Relaxed structures from a DFT study of the N vacancy at the perfect screw dislocation in BN (F-43m)

They can include metastable forms and reference structures, such as a clean host or a free molecule. Learned potentials proposed many of the starting structures, and made any amorphous part.

The defect in the perfect supercell (B288N287, charge +3), relaxed in r2SCAN:
575
Lattice="13.2641 -12.5055 0 13.2641 12.5055 0 0 0 10.2107" pbc="T T T"
N 13.275 -10.938 0
B 14.753 -10.417 0.001
N 10.32 -8.864 0
N 14.747 -8.856 0
B 11.798 -8.335 0.001
B 16.219 -8.339 0.001
N 7.37 -6.781 0
N 11.796 -6.777 0
N 16.221 -6.771 0
B 8.845 -6.256 0
B 13.27 -6.253 0
B 17.686 -6.258 0.004
N 8.846 -4.696 0
N 13.271 -4.69 0
N 17.7 -4.682 0
B 5.899 -4.173 0
B 10.319 -4.173 0
B 14.739 -4.167 0
B 19.16 -4.179 0.02
N 5.898 -2.611 0
N 10.319 -2.611 0
N 14.742 -2.603 -0.001
B 2.961 -2.084 0.001
B 7.373 -2.092 0
B 11.789 -2.087 0
B 16.202 -2.075 -0.001
N 2.955 -0.521 0.001
N 7.372 -0.528 0
N 11.79 -0.523 0
N 16.208 -0.516 0.001
N 25.069 -0.513 0.001
B 0.031 0.014 0.004
B 4.431 -0.006 0.001
B 8.844 -0.011 0.001
B 13.257 0.001 0
B 17.663 0.017 0.003
B 22.119 0.006 0.02
N 22.107 1.55 0
N 4.427 1.559 0.001
N 8.843 1.555 0.001
N 13.259 1.565 0
N 17.679 1.566 0.001
B 5.899 2.07 0.001
B 10.316 2.072 0.001
B 14.728 2.089 0
B 19.147 2.092 -0.001
B 23.588 2.09 0.004
N 5.898 3.64 0.001
N 10.314 3.642 0.001
N 19.157 3.643 -0.001
N 14.732 3.651 0
B 7.367 4.137 0.004
B 11.789 4.162 0.001
B 16.205 4.173 0
B 20.632 4.168 0
N 7.368 5.718 0.001
N 11.784 5.734 0
N 16.207 5.733 0
B 8.844 6.185 0.007
B 13.266 6.252 0
B 17.685 6.253 0
N 13.261 7.821 0
N 17.685 7.814 0
B 14.746 8.338 0.001
N 14.743 9.903 0.001
B 11.857 10.444 0.007
B 20.46 -1.96 0.288
B 12.54 -10.414 1.278
N 12.534 -8.858 1.276
N 16.955 -8.859 1.277
B 9.583 -8.336 1.277
B 14.009 -8.335 1.277
N 9.583 -6.78 1.276
N 14.009 -6.773 1.276
N 18.426 -6.775 1.277
B 6.633 -6.255 1.276
B 11.058 -6.254 1.276
B 15.478 -6.253 1.277
N 6.634 -4.695 1.276
N 11.058 -4.694 1.276
N 15.482 -4.687 1.276
N 19.893 -4.688 1.278
B 8.109 -4.174 1.276
B 12.529 -4.17 1.276
B 16.944 -4.169 1.28
B 21.345 -4.178 1.283
N 3.687 -2.607 1.277
N 8.109 -2.612 1.277
N 12.53 -2.607 1.276
N 16.947 -2.599 1.277
N 21.359 -2.596 1.257
B 5.165 -2.089 1.277
B 9.582 -2.091 1.276
B 13.995 -2.082 1.276
B 18.377 -2.06 1.321
B 22.846 -2.055 1.283
N 0.745 -0.517 1.278
N 5.163 -0.526 1.277
N 9.581 -0.527 1.277
N 13.998 -0.519 1.276
N 18.41 -0.511 1.284
N 22.843 -0.516 1.278
B 2.226 0.002 1.278
B 6.637 -0.01 1.277
B 11.051 -0.006 1.277
B 15.46 0.008 1.277
B 19.86 0.037 1.321
B 24.333 0.016 1.285
N 2.219 1.564 1.277
N 6.635 1.557 1.277
N 11.051 1.56 1.277
N 15.468 1.568 1.276
N 19.891 1.564 1.277
N 24.322 1.564 1.277
B 3.693 2.08 1.277
B 8.107 2.069 1.278
B 12.522 2.083 1.277
B 16.935 2.095 1.277
B 21.371 2.091 1.28
N 8.106 3.64 1.278
N 12.521 3.65 1.277
N 21.37 3.641 1.276
N 16.943 3.65 1.276
B 9.578 4.149 1.279
B 5.16 4.157 1.279
B 13.996 4.171 1.277
B 18.416 4.173 1.276
N 9.574 5.732 1.276
N 13.994 5.736 1.276
N 18.42 5.729 1.276
B 6.625 6.236 1.285
B 11.054 6.25 1.275
B 15.473 6.255 1.277
N 11.04 7.826 1.268
N 15.472 7.818 1.277
B 12.531 8.338 1.275
B 16.952 8.336 1.277
N 12.526 9.906 1.276
B 14.02 10.428 1.279
N 23.568 -2.595 2.545
N 8.83 7.827 2.545
N 13.27 -10.941 2.553
B 14.748 -10.419 2.553
N 10.32 -8.86 2.553
N 14.745 -8.858 2.553
B 11.797 -8.334 2.553
B 16.216 -8.34 2.553
N 7.37 -6.779 2.552
N 11.796 -6.776 2.553
N 16.217 -6.773 2.553
B 8.846 -6.255 2.553
B 13.268 -6.253 2.553
B 17.682 -6.259 2.555
N 8.846 -4.696 2.553
N 13.269 -4.69 2.552
N 17.686 -4.686 2.554
B 5.898 -4.172 2.553
B 10.319 -4.172 2.553
B 14.736 -4.168 2.553
B 19.144 -4.173 2.561
N 5.898 -2.61 2.553
N 10.32 -2.61 2.553
N 14.737 -2.603 2.552
N 19.148 -2.596 2.56
B 2.956 -2.084 2.554
B 7.373 -2.092 2.553
B 11.789 -2.087 2.553
B 16.193 -2.075 2.558
B 20.601 -2.06 2.596
N 2.953 -0.522 2.553
N 7.372 -0.528 2.553
N 11.789 -0.523 2.553
N 16.202 -0.515 2.554
N 20.622 -0.511 2.559
N 25.056 -0.516 2.553
B 0.013 0.008 2.555
B 4.43 -0.005 2.553
B 8.844 -0.009 2.553
B 13.256 0.002 2.553
B 17.658 0.02 2.562
B 22.108 0.019 2.561
N 4.427 1.56 2.553
N 8.843 1.558 2.553
N 13.259 1.566 2.553
N 17.676 1.571 2.554
N 22.105 1.564 2.554
B 5.899 2.075 2.553
B 10.314 2.076 2.554
B 14.727 2.09 2.553
B 19.145 2.101 2.558
B 23.587 2.093 2.555
N 5.898 3.644 2.553
N 10.312 3.648 2.553
N 19.155 3.648 2.552
N 14.731 3.652 2.553
B 7.367 4.155 2.555
B 11.786 4.167 2.553
B 16.204 4.175 2.553
B 20.632 4.172 2.553
N 7.366 5.731 2.553
N 11.781 5.739 2.552
N 16.206 5.734 2.553
B 8.835 6.247 2.555
B 13.261 6.255 2.553
B 17.684 6.254 2.553
N 13.255 7.822 2.552
N 17.685 7.814 2.553
B 10.311 8.343 2.55
B 14.74 8.339 2.553
N 14.737 9.903 2.553
B 11.795 10.433 2.555
B 12.537 -10.415 3.829
N 12.533 -8.858 3.829
N 16.954 -8.859 3.829
B 9.583 -8.334 3.829
B 14.008 -8.336 3.829
N 9.583 -6.778 3.829
N 14.007 -6.774 3.829
N 18.424 -6.774 3.829
B 6.633 -6.254 3.829
B 11.058 -6.254 3.829
B 15.475 -6.254 3.829
N 6.634 -4.695 3.829
N 11.058 -4.693 3.829
N 15.477 -4.688 3.829
N 19.891 -4.685 3.829
B 8.109 -4.173 3.829
B 12.528 -4.17 3.829
B 16.938 -4.168 3.829
B 21.358 -4.171 3.829
N 3.686 -2.607 3.829
N 8.109 -2.612 3.829
N 12.529 -2.607 3.829
N 16.941 -2.599 3.829
N 21.36 -2.596 3.829
B 5.164 -2.089 3.829
B 9.582 -2.091 3.829
B 13.993 -2.082 3.829
B 18.392 -2.071 3.829
B 22.844 -2.069 3.829
N 0.74 -0.518 3.829
N 5.163 -0.525 3.829
N 9.581 -0.526 3.829
N 13.996 -0.519 3.829
N 18.41 -0.511 3.829
N 22.84 -0.515 3.829
B 2.221 0.001 3.829
B 6.637 -0.009 3.829
B 11.051 -0.005 3.829
B 15.457 0.009 3.829
B 19.875 0.026 3.829
B 24.326 0.013 3.829
N 2.217 1.563 3.829
N 6.635 1.558 3.829
N 11.051 1.562 3.829
N 15.466 1.569 3.829
N 19.888 1.571 3.829
N 24.32 1.565 3.829
B 3.692 2.08 3.829
B 8.107 2.073 3.829
B 12.521 2.084 3.829
B 16.933 2.097 3.829
B 21.367 2.097 3.829
N 8.105 3.645 3.829
N 21.37 3.646 3.829
N 12.52 3.652 3.829
N 16.942 3.652 3.829
B 5.159 4.16 3.829
B 9.575 4.162 3.829
B 13.994 4.172 3.829
B 18.416 4.176 3.829
N 9.571 5.738 3.829
N 13.993 5.737 3.829
N 18.42 5.731 3.829
B 6.625 6.244 3.829
B 11.048 6.255 3.829
B 15.472 6.256 3.829
N 11.04 7.827 3.829
N 15.47 7.819 3.829
B 12.524 8.342 3.829
B 16.951 8.336 3.829
N 12.52 9.907 3.829
B 14.007 10.427 3.829
N 13.27 -10.941 5.105
B 14.748 -10.419 5.105
N 10.32 -8.86 5.106
N 14.745 -8.858 5.105
B 11.797 -8.334 5.105
B 16.216 -8.34 5.105
N 7.37 -6.779 5.106
N 11.796 -6.776 5.106
N 16.217 -6.773 5.105
B 8.846 -6.255 5.106
B 13.268 -6.253 5.106
B 17.682 -6.259 5.103
N 8.846 -4.696 5.106
N 13.269 -4.69 5.106
N 17.686 -4.686 5.105
B 5.898 -4.172 5.105
B 10.319 -4.172 5.106
B 14.736 -4.168 5.105
B 19.144 -4.173 5.097
N 5.898 -2.61 5.105
N 10.32 -2.61 5.106
N 14.737 -2.603 5.106
N 19.148 -2.596 5.099
N 23.568 -2.595 5.113
B 2.956 -2.084 5.105
B 7.373 -2.092 5.105
B 11.789 -2.087 5.106
B 16.193 -2.075 5.1
B 20.601 -2.06 5.062
N 2.953 -0.522 5.105
N 7.372 -0.528 5.105
N 11.789 -0.523 5.106
N 16.202 -0.515 5.104
N 20.622 -0.511 5.099
N 25.056 -0.516 5.106
B 0.013 0.008 5.104
B 4.43 -0.005 5.105
B 8.844 -0.009 5.105
B 13.256 0.002 5.106
B 17.658 0.02 5.096
B 22.108 0.019 5.097
N 4.427 1.56 5.105
N 8.843 1.558 5.105
N 13.259 1.566 5.105
N 17.676 1.571 5.104
N 22.105 1.564 5.105
B 5.899 2.075 5.105
B 10.314 2.076 5.105
B 14.727 2.09 5.105
B 19.145 2.101 5.1
B 23.587 2.093 5.103
N 5.898 3.644 5.105
N 10.312 3.648 5.105
N 19.155 3.648 5.106
N 14.731 3.652 5.105
B 7.367 4.155 5.104
B 11.786 4.167 5.105
B 16.204 4.175 5.106
B 20.632 4.172 5.105
N 7.366 5.731 5.106
N 11.781 5.739 5.107
N 16.206 5.734 5.106
B 8.835 6.247 5.103
B 13.261 6.255 5.106
B 17.684 6.254 5.106
N 8.83 7.827 5.113
N 13.255 7.822 5.107
N 17.685 7.814 5.105
B 10.311 8.343 5.108
B 14.74 8.339 5.105
N 14.737 9.903 5.105
B 11.795 10.433 5.103
B 18.377 -2.06 6.338
B 19.86 0.037 6.338
B 12.54 -10.414 6.38
N 12.534 -8.858 6.382
N 16.955 -8.859 6.382
B 9.583 -8.336 6.381
B 14.009 -8.335 6.381
N 9.583 -6.78 6.382
N 14.009 -6.773 6.382
N 18.426 -6.775 6.381
B 6.633 -6.255 6.382
B 11.058 -6.254 6.382
B 15.478 -6.253 6.381
N 6.634 -4.695 6.382
N 11.058 -4.694 6.382
N 15.482 -4.687 6.383
N 19.893 -4.688 6.38
B 8.109 -4.174 6.382
B 12.529 -4.17 6.382
B 16.944 -4.169 6.379
B 21.345 -4.178 6.376
N 3.687 -2.607 6.381
N 8.109 -2.612 6.382
N 12.53 -2.607 6.383
N 16.947 -2.6 6.381
N 21.359 -2.596 6.401
B 5.165 -2.089 6.381
B 9.582 -2.091 6.382
B 13.995 -2.082 6.383
B 22.846 -2.055 6.376
N 0.745 -0.518 6.381
N 5.163 -0.526 6.381
N 9.581 -0.527 6.382
N 13.998 -0.519 6.382
N 18.41 -0.512 6.374
N 22.843 -0.516 6.38
B 2.226 0.002 6.38
B 6.637 -0.01 6.381
B 11.051 -0.006 6.381
B 15.46 0.008 6.381
B 24.333 0.016 6.374
N 2.219 1.564 6.381
N 6.635 1.557 6.381
N 11.051 1.56 6.381
N 15.468 1.568 6.382
N 19.891 1.564 6.381
N 24.322 1.564 6.382
B 3.693 2.08 6.381
B 8.107 2.069 6.38
B 12.522 2.083 6.381
B 16.935 2.095 6.381
B 21.371 2.091 6.379
N 8.106 3.64 6.381
N 12.521 3.65 6.382
N 21.37 3.641 6.383
N 16.943 3.65 6.382
B 9.578 4.149 6.379
B 5.16 4.157 6.38
B 13.996 4.171 6.382
B 18.416 4.173 6.382
N 9.574 5.732 6.383
N 13.994 5.736 6.382
N 18.42 5.729 6.382
B 6.625 6.236 6.373
B 11.054 6.25 6.383
B 15.473 6.255 6.382
N 11.041 7.826 6.391
N 15.472 7.818 6.382
B 12.531 8.338 6.383
B 16.952 8.336 6.381
N 12.526 9.906 6.383
B 14.02 10.428 6.379
B 20.46 -1.96 7.37
B 19.16 -4.179 7.639
B 22.119 0.006 7.639
N 13.275 -10.938 7.658
B 14.753 -10.417 7.657
N 10.32 -8.864 7.659
N 14.747 -8.856 7.658
B 11.798 -8.335 7.657
B 16.219 -8.339 7.657
N 7.37 -6.781 7.659
N 11.796 -6.777 7.658
N 16.221 -6.771 7.658
B 8.845 -6.256 7.658
B 13.27 -6.253 7.658
B 17.686 -6.258 7.654
N 8.846 -4.696 7.658
N 13.271 -4.69 7.659
N 17.7 -4.682 7.659
B 5.899 -4.173 7.658
B 10.319 -4.173 7.658
B 14.739 -4.167 7.659
N 5.898 -2.611 7.658
N 10.319 -2.611 7.658
N 14.742 -2.603 7.659
N 19.179 -2.598 7.667
N 23.559 -2.597 7.673
B 2.961 -2.084 7.657
B 7.373 -2.092 7.658
B 11.789 -2.087 7.658
B 16.202 -2.075 7.659
N 2.955 -0.521 7.658
N 7.372 -0.528 7.658
N 11.79 -0.523 7.658
N 16.208 -0.516 7.658
N 20.634 -0.539 7.667
N 25.069 -0.513 7.658
B 0.031 0.014 7.655
B 4.431 -0.006 7.658
B 8.844 -0.011 7.658
B 13.257 0.001 7.658
B 17.663 0.017 7.656
N 22.107 1.55 7.659
N 4.427 1.559 7.658
N 8.843 1.555 7.658
N 13.259 1.565 7.658
N 17.679 1.566 7.658
B 5.899 2.07 7.657
B 10.316 2.072 7.657
B 14.728 2.089 7.658
B 19.147 2.092 7.659
B 23.588 2.09 7.654
N 5.898 3.64 7.658
N 10.314 3.642 7.657
N 19.157 3.643 7.659
N 14.732 3.651 7.658
B 7.367 4.137 7.655
B 11.789 4.162 7.658
B 16.205 4.173 7.658
B 20.632 4.168 7.659
N 7.368 5.719 7.658
N 11.784 5.734 7.659
N 16.207 5.733 7.658
B 8.844 6.185 7.651
B 13.266 6.252 7.658
B 17.685 6.253 7.658
N 8.83 7.837 7.673
N 13.261 7.821 7.659
N 17.685 7.814 7.658
B 10.33 8.329 7.671
B 14.746 8.338 7.658
N 14.743 9.903 7.657
B 11.857 10.444 7.651
B 12.548 -10.411 8.934
N 12.535 -8.858 8.934
N 16.956 -8.859 8.934
B 9.583 -8.338 8.934
B 14.012 -8.334 8.934
N 9.583 -6.781 8.934
N 14.01 -6.773 8.934
N 18.428 -6.775 8.935
B 6.633 -6.255 8.934
B 11.058 -6.255 8.934
B 15.48 -6.252 8.935
N 6.634 -4.696 8.934
N 11.058 -4.694 8.934
N 15.487 -4.685 8.935
N 19.913 -4.671 8.934
B 21.367 -4.522 8.934
B 8.109 -4.174 8.934
B 12.529 -4.17 8.934
B 16.951 -4.165 8.935
N 3.688 -2.607 8.934
N 8.109 -2.612 8.934
N 12.531 -2.607 8.934
N 16.961 -2.597 8.935
B 5.166 -2.09 8.934
B 9.582 -2.092 8.934
B 13.997 -2.082 8.934
B 18.407 -2.056 8.935
B 23.178 -1.961 8.934
N 0.749 -0.516 8.934
N 5.163 -0.526 8.934
N 9.581 -0.528 8.934
N 13.999 -0.519 8.934
N 18.416 -0.516 8.935
N 22.834 -0.54 8.934
B 2.229 0.003 8.934
B 6.637 -0.011 8.934
B 11.052 -0.007 8.934
B 15.462 0.008 8.934
B 19.866 0.007 8.935
B 24.382 0.035 8.934
N 2.22 1.565 8.934
N 6.635 1.555 8.934
N 11.051 1.559 8.934
N 15.469 1.567 8.934
N 19.893 1.551 8.935
N 24.324 1.563 8.934
B 3.694 2.079 8.934
B 8.107 2.065 8.934
B 12.522 2.082 8.934
B 16.936 2.093 8.934
B 21.369 2.084 8.935
N 8.106 3.636 8.934
N 12.522 3.649 8.934
N 16.943 3.649 8.934
N 21.37 3.637 8.935
B 5.16 4.149 8.934
B 9.582 4.139 8.934
B 13.997 4.169 8.934
B 18.417 4.171 8.935
N 9.577 5.72 8.935
N 13.996 5.735 8.934
N 18.421 5.728 8.934
B 6.624 6.184 8.935
B 11.062 6.24 8.934
B 15.475 6.254 8.934
N 11.051 7.819 8.934
N 15.473 7.818 8.934
B 12.543 8.334 8.934
B 16.953 8.336 8.934
N 12.539 9.908 8.934
B 14.031 10.428 8.934
N 19.179 -2.598 10.202
N 23.559 -2.597 10.196
N 20.634 -0.539 10.202
N 8.83 7.836 10.196
B 10.33 8.329 10.198
